Simulation summary

When a Hf atom (bonded to 3 N and 5 C, and to F of the surface) of intact adsorbed HfCp(NMe2)3 on HfO2 (amorphous, 6.7 surface F per nm²) (coverage 0.84 per nm²) is calculated with HSE06 ΔSCF on r2SCAN+rVV10 geometries (remark: its lab check passed, but had no case like this; one small patch, and a learned potential made the glass; the surface is metastable, as it has a lower form; less sure for a transition metal in a compound), the core-level Hf 4f7/2 binding-energy shift (relative to the substrate's own line) is 0.18 eV.